First-principles data

A substitutional Mo impurity at the Hf site (Mo(Hf)) in hafnium aluminum germanide Hf2AlGe4 (space group #115) (1 in 8) was studied in DFT-r2SCAN, where its DOS near E_F (about ±0.4 eV) equals 0.268 states/eV per atom.
Within DFT-r2SCAN, L21 FeCo2Ge is found to have an a of 5.703 Å. In experiments on it, a = 5.743 Å.
CaPt4Ge2 (space group P42/mnm) was studied in GAM, where its DOS near E_F (about ±0.4 eV) equals 0.417 states/eV per atom.
Within DFT-PBEsol, a neutral Cu monovacancy (V(Cu)) in BaCu2Al3 intermetallic (space group #63) (24-atom cell) is found to have a DOS near E_F (about ±0.4 eV) of 0.336 states/eV per atom.
Within MACE-MPA-0 (machine-learned potential), Cs2Rb2Na4Se3S (space group I4mm) is found to have a polycrystalline shear modulus in the Voigt-Reuss-Hill approximation of 10.53 GPa, a VRH Young's modulus of 27.11 GPa, a max. Γ phonon freq. (computed cell) of 195.4 cm^-1, an energy of mixing ΔE_mix (reference states: CsRbNa2S2 and CsRbNa2Se2, both in space group P4mm) of 3.768 meV/atom, a Poisson's ratio (Voigt–Reuss–Hill average) of 0.287 and a longitudinal wave velocity of the polycrystalline aggregate of 3.217 km s⁻¹.
Within DFT-PBEsol, a substitutional Pb impurity at the Si site (Pb(Si)) in hafnium copper silicide HfCu2Si2 (space group #139) (1 in 10) is found to have a DOS near E_F (about ±0.4 eV) of 0.294 states/eV per atom.
A (101) thin film of BaMg intermetallic (about 12 Å thick, with Ca for the outermost Ba) was studied in DFT-HSE06, where its work function φ equals 2.95 eV.
Within r2SCAN-L, a neutral Li interstitial defect (Li(i)) in scandium indium nitride ScInN2 (space group #15) (32-atom cell, from the pure elements) (remark: doubtful: it includes the strain energy of another functional's geometry) is found to have a defect formation enthalpy ΔH_f of 3.30 eV.
Within HSE03, the (11-20) surface of KNaGe2As2 (space group P3m1) (7.6 Å film) is found to have a calculated electronic band gap of 0.85 eV.
Within PET-OMAD-S (machine-learned potential), Mg3Y3Rh2Zn intermetallic (space group #189) is found to have an incompressibility of 73 GPa.
Within MS0, the B5P2AsSb2(11-20) surface (space group #160) (5.2 Å film) is found to have a work function φ of 5.38 eV.
A substitutional Zn impurity at the Cu site (Zn(Cu)) in A-site-ordered perovskite NaCu3V4O12 (1 in 6) was studied in DFT-PBEsol, where its DOS near E_F (about ±0.4 eV) equals 0.333 states/eV per atom.
A substitutional Si impurity at the Al site (Si(Al)) in AuAl intermetallic (space group #140) (1 in 16) was studied in DFT-PBEsol, where its DOS near E_F (about ±0.4 eV) equals 0.259 states/eV per atom.
Ga3Al2P4Sb (space group Imm2) was studied in DFT-PBEsol, where its calculated direct band gap equals 0.742 eV.
The (100) surface of MgLaCu2Al (space group I-4m2) (6.2 Å film) was studied in HSEsol (remark: doubtful: it includes the strain energy of another functional's geometry), where its surface energy per unit area equals 1.18 J m-2.
A (10-10) film of Y3PtZn3Si2 (about 12 Å thick (on the ordered crystal's own axes), with Lu for the outermost Y) was studied in DFT-HSE06, where its work function φ equals 3.21 eV.